First-principles data

PBEsol gives Ga diffusion along the Σ9 (221)[1-10] STGB in fcc Al (remark: the same calculation in r2SCAN missed its lab check) a segregation energy from its most stable site in bulk Al (negative if bound) of -0.16 eV.